When LiCuZn$_4$Al$_2$O$_8$ (Pm) is calculated with derived from HSE06, and from the study of doping limits (r2SCAN, against HSE06's band edges), the separation of the n-type and p-type Fermi-level pinning energies is 0.01 eV.
When Li$_4$ZnGe$_2$Te$_3$S$_4$ (C2) is calculated with derived from HSE06, and from the study of doping limits (r2SCAN+rVV10, against HSE06's band edges), the separation of the n-type and p-type Fermi-level pinning energies is 0.66 eV.
When Ga$_2$Ti$_2$Sn$_2$O$_9$ (Pbam) is calculated with derived from HSE06, and from the study of doping limits (r2SCAN, against HSE06's band edges), the separation of the n-type and p-type Fermi-level pinning energies is 0.15 eV.
We ran derived from HSE06, and from the study of doping limits (r2SCAN+rVV10, against HSE06's band edges) on Li$_3$In$_3$SiTe$_4$Se$_4$ (Pc) and found that its separation of the n-type and p-type Fermi-level pinning energies is 0.47 eV.